## defect chalcopyrite manganese thiogallate, under biaxial strain of +1.5% in the (001) plane
MGGAC results
largest spin moment on one atom: 4.474 μB

## WVS2Se2 (space group P3m1)
HSE06+D3(BJ) results
largest spin moment on one atom: 1.065 μB

## RbCeS2 (space group R-3m), +1.2% uniaxial strain along [1-100]
HSE06 results
largest spin moment on one atom: 0.985 μB
energy relative to the unstrained cell: 0.780 meV/atom
uniaxial stress, positive in tension: 0.806 GPa

## InCrBi₂O₆ (space group R3)
r²SCAN results
largest spin moment on one atom: 2.570 μB

## CoSn2I6 (space group C2/m), on the lattice of CoPb2I6
r²SCAN+rVV10 results
largest spin moment on one atom: 2.542 μB

## Mn₃Al₂Nb (space group P4/mmm), lattice parameters set to HfAl₂Mn₃ values
rev-vdW-DF2+SOC results
remark: doubtful: the result may owe much to the strain of another method's geometry
largest spin moment on one atom: 2.880 μB

## V₂GaCrO₈ (space group C2/m)
HSE06 results
largest spin moment on one atom: 2.582 μB

## MnCaSi₂O₆ (space group R3̄)
LC-ωPBE results
largest spin moment on one atom: 4.494 μB

## MgMn3SeTe3 (space group C2), on the lattice of MgMn3STe3
r²SCAN results
largest spin moment on one atom: 4.421 μB

## LiFeBr4 (space group Cmmm)
HSE06 results
remark: doubtful: two programs disagree under PBEsol
largest spin moment on one atom: 4.115 μB

## RuLiF₆ (space group P312)
DD-PBE0 results
largest spin moment on one atom: 1.974 μB

## Mn₂La₂O₃Te₂ (space group Immm)
optB86b-vdW results
largest spin moment on one atom: 4.080 μB